Simulation summary

Task: estimate the r²SCAN+rVV10 result for Pbcn Mo2C(101) on P-31m Li2ZrF6(10-11).
Answer: shortest distance across 2.17 Å and interface dipole 0.326 eV

Task: estimate the r²SCAN+rVV10 result for Cd(0001) grown on BP(110).
Answer: shortest distance across 2.36 Å and interface dipole -1.66 eV

Q: What does r²SCAN+rVV10 give for TiN(100) grown on BaSb2O6(11-20)?
A: The shortest distance across is 1.72 Å and the interface dipole is -2.10 eV.

Task: estimate the r²SCAN+rVV10 result for In(110) grown on PbI2(0001) [4H polytype].
Answer: shortest distance across 3.71 Å and interface dipole 0.111 eV

Task: estimate the r²SCAN+rVV10 result for Fm-3m K2O(110) on Fd-3m C(110), fit 3.
Answer: shortest distance across 2.95 Å

Task: estimate the r²SCAN+rVV10 result for FeSn2(100) grown on hexagonal GaN(10-10).
Answer: shortest distance across 1.95 Å and interface dipole -0.503 eV

Q: What does r²SCAN+rVV10 give for I4/mmm In(101) on F-43m ZnTe(111)B, fit 2?
A: The shortest distance across is 2.64 Å and the interface dipole is -1.09 eV.

Q: What does r²SCAN+rVV10 give for Fm-3m NbC(100) on F-43m AlSb(110), fit 2?
A: The shortest distance across is 2.05 Å and the interface dipole is -0.914 eV.

Q: What does r²SCAN+rVV10 give for I4/m Nb5Se4(110) on Fm-3m NaCl(100)?
A: The shortest distance across is 2.98 Å and the interface dipole is 0.586 eV.

Task: estimate the r²SCAN+rVV10 result for Nb21S8(110) grown on CaI2(0001).
Answer: shortest distance across 2.99 Å and interface dipole 0.685 eV

Task: estimate the r²SCAN+rVV10 result for Ta2C(01-11) grown on cubic C(100).
Answer: shortest distance across 1.52 Å

Q: What does r²SCAN+rVV10 give for PtSb(10-10) grown on SrHfO3(001)?
A: The shortest distance across is 2.34 Å and the interface dipole is 1.06 eV.

Q: What does r²SCAN+rVV10 give for PdSb2(100) grown on LiH(100)?
A: The shortest distance across is 2.96 Å and the interface dipole is 0.425 eV.

Task: estimate the r²SCAN+rVV10 result for body-centered cubic W(110) grown on ZnV2O6(201).
Answer: shortest distance across 2.01 Å and interface dipole -1.17 eV

Q: What does r²SCAN+rVV10 give for Pt3Ge(101) grown on SnO2(101)?
A: The shortest distance across is 1.84 Å and the interface dipole is -0.985 eV.

Q: What does r²SCAN+rVV10 give for Al(100) grown on LiF(100)?
A: The shortest distance across is 3.09 Å and the interface dipole is 0.705 eV.

Task: estimate the r²SCAN+rVV10 result for I4/m Ti5Se4(100) on Pmc21 AlGaN2(010) [wurtzite (10-10)].
Answer: shortest distance across 2.03 Å and interface dipole -1.16 eV

Q: What does r²SCAN+rVV10 give for Pt(100) grown on GeSe(100)?
A: The shortest distance across is 2.35 Å and the interface dipole is 1.56 eV.

Task: estimate the r²SCAN+rVV10 result for F-43m LiAlGe(100) on Fd-3m Si(100).
Answer: shortest distance across 2.42 Å

Task: estimate the r²SCAN+rVV10 result for Fe(111) grown on BAs(111)B, coincidence cell 2.
Answer: shortest distance across 1.96 Å and interface dipole -1.25 eV

Q: What does r²SCAN+rVV10 give for HgIn(10-14) grown on Cu2CdSiS4(010)?
A: The shortest distance across is 2.70 Å and the interface dipole is -0.156 eV.

Q: What does r²SCAN+rVV10 give for Pm-3m RuAl(100) on P42/mnm SnO2(100), fit 2?
A: The shortest distance across is 1.80 Å and the interface dipole is -1.63 eV.

Q: What does r²SCAN+rVV10 give for monoclinic MoO2(10-1) grown on SnSe(100) (Pnma), coincidence cell 2?
A: The shortest distance across is 2.68 Å and the interface dipole is 1.33 eV.

Q: What does r²SCAN+rVV10 give for ScAl3(100) grown on cubic ZnS(110)?
A: The shortest distance across is 2.47 Å and the interface dipole is -0.576 eV.